DFT results

HSE06 with r²SCAN's spin-orbit shift run on Mo0.75W0.25Te2 on ZrS2 (remark: unreliable, as it has next to no gap) finished: computed E_g(ZrS2) = 1.98 eV, computed E_g(Mo0.75W0.25Te2) = 1.33 eV
r²SCAN+rVV10 run on P63/mmc Li3P(10-10) on P63/mmc SrCuAs(10-12), fit 3 finished: ideal work of separation (W_sep) = 0.757 J/m2, shortest distance across the interface = 2.31 Å, interface dipole potential = -0.829 eV